{"compound": "TaBO4", "space_group": "I41/amd", "method": "DFT-PBE", "bulk modulus [GPa]": 270}
{"compound": "tetragonal Ru4Al3B2", "space_group": "P4/mmm", "method": "DFT-r2SCAN", "bulk modulus [GPa]": 241}